DFT results

| crystal | symmetry | case | method | result |
|---|---|---|---|---|
| C₄H₁₂Si | Pnma | P = 8 GPa | HSE06+D3 | computed direct band gap 7.893 eV |
| SrAg₂Te₂ | I4/mmm | - | r2SCAN+D3(BJ) | reciprocal of the direction-averaged inverse hole effective mass 0.433 m₀; relative total energy (P-3m1 phase taken as zero) 55.07 meV per atom |
| RuN3O3Br | P63mc | - | r2SCAN+rVV10 | computed direct band gap 1.347 eV |
| LiZrPt₂ | P4/mmm | - | TM | E_f -0.79 eV/atom |